DFT results

PBEsol ΔSCF on r2SCAN+rVV10 geometries run on unpassivated silicon (100) in the p(2×2) tilted-dimer structure, surface Si atom (bonded to H and 3 Si; 0.3 Å below the adsorbate-free surface's top heavy atom) beside reacted HCl (split into Cl (on Si) and H (on Si)), areal coverage of 0.85 per square nanometer (remark: other products may be lower) finished: core-level Si 2p3/2 binding energy (from the vacuum level of the adsorbate-free surface, calibrated to one measured line) = 104.62 eV, core-level Si 2p3/2 binding-energy shift (relative to the substrate's own line) = 0.28 eV